DFT results

| crystal | space group | theory | remark | result |
|---|---|---|---|---|
| Mg2Si2AsP3 | C2 | HSE06 hybrid DFT | - | computed band gap Eg 1.94 eV |
| Na2InAsI6 | R3 | r2SCAN meta-GGA | without LO-TO splitting | highest Γ-point phonon frequency 154 cm^-1 |